DFT results

Within r²SCAN, CaHfO3 [P4_2mc] is found to have a magnetic moment of 0.00 μB per atom.